Formula, Space group, Functional, Result
Eu2BrClF2, P4mm, r2SCAN, mean atomic volume 20.5 A^3/atom
Sc5Ga7O18, P31m, HSE06, theoretical electronic band gap 4.81 eV